First-principles data

MnRuAs2P2 (P2/m), 1/1 superlattice by PET-OMat-S (machine-learned potential) => volume per atom 15.2 Å3/atom
CsCl-type RhIn by MACE-MPA-0 (machine-learned potential) => formation energy -0.45 eV atom⁻¹